Calculated properties

[rev-vdW-DF2//r²SCAN+rVV10] Si(100)(2×1) saturated with one NH2/H pair per dimer (all NH2 on one side of the row), reaction [C4H9S]* + Hf(NMe2)4 → NMe2* + [C4H9S]Hf(NMe2)3 (Hf(NMe2)4 = tetrakis(dimethylamido)hafnium) at a full inhibitor layer of butanethiol (bound by BuSH + NH2* → C4H9S* + NH3; 3.4 per nm²), less one molecule per cell,, 1.18 nm² cell (remark: not checked against measurements; from a constrained structure, not a true saddle): transition-state energy (relative to the separated reactants) = 0.30 eV, activation barrier (from the adsorbed state) = 1.06 eV
[rev-vdW-DF2//r²SCAN+rVV10] OH-terminated amorphous Al2O3 (7.2 OH nm⁻²), reaction O-[C3H9Si]* + MoO2(acac)2 → O-MoO(acac)2(O[C3H9Si])* (MoO2(acac)2 = bis(acetylacetonato)dioxomolybdenum) at a full inhibitor layer of (dimethylamino)trimethylsilane (bound by SiMe3(NMe2) + H* → SiC3H9* + C2H7N; 2.7 per nm²), less one molecule per cell,, 1.11 nm² cell (remark: not checked against measurements; an unconfirmed saddle; one patch of a glass that a learned potential made; the slab has a lower form): transition-state energy (relative to the separated reactants) = 1.21 eV
[r²SCAN+rVV10] clean Cu(111) surface, reaction C4H7O2* → C3H7* + CO2 at a full inhibitor layer of butanoic acid (bound by nPrCOOH → C4H7O2* + ½ H2; 6.1 per nm²), 1.48 nm² cell: C-C distance at the transition state (a bond that the reaction breaks) = 2.22 Å, O-Cu distance at the transition state (a bond that the reaction breaks, shorter of two) = 2.60 Å, O-Cu distance at the transition state (a bond that the reaction breaks, longer of two) = 2.72 Å, lower bound on the transition state's imaginary frequency = 260 cm-1
[transition-state theory on rev-vdW-DF2//r²SCAN+rVV10] β-Si3N4(0001) surface with 6.0 Cl atoms and 6.0 NH groups per nm², (cyclopentadienyl)tris(dimethylamido)hafnium adsorbed, 1.50 nm² cell, gas at 10 Pa (remark: not checked against measurements): log10 of the equilibrium fractional coverage by the intact molecule, ignoring reactions (250 °C) = -10.6
[r²SCAN+rVV10] amorphous WO3 with 4.1 OH per nm² (a model of tungsten's native oxide), carrying the product of Mo(PhEt)2 → Mo(PhEt)* + PhEt, H2 adsorbed, 1.46 nm² cell (remark: not checked against measurements; one patch of a glass that a learned potential made; the precursor's own reaction is doubtful): molecular adsorption energy (negative if bound) = -0.11 eV
[rev-vdW-DF2//r²SCAN+rVV10] HfO2(-111) (monoclinic, hydroxylated, terminal OH 2.3/nm², bridging OH 2.3/nm²), reaction O-H* + HfCp(NMe2)3 → O-Hf(NMe2)3* + CpH (HfCp(NMe2)3 = (cyclopentadienyl)tris(dimethylamido)hafnium), 1.31 nm² cell (remark: not checked against measurements): reaction energy (from the separated reactants to the separated products) = -1.35 eV
[transition-state theory on ωB97M-V//r²SCAN+rVV10] OH-terminated amorphous SiO2 (4.1 OH nm⁻²), (1,3-cyclohexadiene)(methylcyclopentadienyl)iridium adsorbed, 1.45 nm² cell (remark: not checked against measurements; one patch of a glass that a learned potential made; the slab has a lower form): Arrhenius activation energy of molecular desorption (250 °C) = 1.04 eV, log10 of the rate constant of molecular desorption in s⁻¹ (150 °C) = 5.5, log10 of the rate constant of molecular desorption in s⁻¹ (250 °C) = 7.9, log10 of the rate constant of molecular desorption in s⁻¹ (350 °C) = 9.5, log10 of the rate constant of molecular desorption in s⁻¹ (450 °C) = 10.6
[optB88-vdW//r²SCAN+rVV10] disordered RuO2 layer on Ru(0001), with 3.8 OH per nm² (a model of ruthenium's native oxide), reaction RuCpEt(CO)2 → RuC7H5O2* + C2H5* (RuCpEt(CO)2 = dicarbonyl(cyclopentadienyl)(ethyl)ruthenium), 1.57 nm² cell (remark: not checked against measurements; its electronic state is in doubt; one patch of a glass that a learned potential made): reaction energy (from the separated reactants to the adsorbed products, with the surface annealed) = -1.87 eV
[transition-state theory on rev-vdW-DF2//r²SCAN+rVV10] amorphous MoO3 with 4.1 OH per nm² (a model of molybdenum's native oxide), reaction MoCl5 → MoCl4* + Cl* at a full inhibitor layer of acetic acid (bound by AcOH + OH* → C2H3O2* + H2O; 4.1 per nm²), 1.46 nm² cell, gas at 10 Pa (remark: not checked against measurements; a product has no bond to the surface, and might desorb; a structure isn't fully relaxed; from a constrained structure, not a true saddle; may be too low, as electrons probably enter the slab's coarsely sampled conduction band; one patch of a glass that a learned potential made; the product can fall back, so it assumes a further step that takes 1 s; the reference layer relaxed to a lower form; the top may be a constrained point on the way into the layer; with estimated vibrations): log10 of the net rate per site in s⁻¹, ignoring competing reactions (250 °C) = -1.1, log10 of the net rate per site in s⁻¹, ignoring competing reactions (400 °C) = -3.9, log10 of the net rate per site in s⁻¹, ignoring competing reactions (550 °C) = -5.6
[rev-vdW-DF2//r²SCAN+rVV10] bare W(110), reaction [C2H3O2]* + Hf(MeCp)2Me2 → Me* + [C2H3O2]Hf(MeCp)2Me* (Hf(MeCp)2Me2 = dimethylbis(methylcyclopentadienyl)hafnium) at a full inhibitor layer of acetic acid (bound by AcOH → C2H3O2* + ½ H2; 7.4 per nm²), less one molecule per cell,, 1.48 nm² cell (remark: not checked against measurements; from a constrained structure, not a true saddle): transition-state energy (relative to the separated reactants) = 4.21 eV
[r²SCAN+rVV10] clean (100) surface of TiN, MoCl5 adsorbed on a full inhibitor layer of benzenethiol (bound by PhSH → C6H5S* + ½ H2; 2.8 per nm²), 1.78 nm² cell (remark: not checked against measurements): molecular adsorption energy (negative if bound) = -3.14 eV
[transition-state theory on optB88-vdW//r²SCAN+rVV10] OH-terminated wurtzite ZnO(0001) with a bridging hydroxyl density of 5.6 nm⁻², reaction O-H* + MoF6 → O-MoF5* + HF (with that O pulled off the surface in the product's settled form), 1.08 nm² cell, gas at 10 Pa (remark: not checked against measurements; the polar slab has an unscreened field): Arrhenius activation energy of desorption of the gaseous product (250 °C) = 0.51 eV, log10 of the rate constant of desorption of the gaseous product in s⁻¹ (250 °C) = 10.4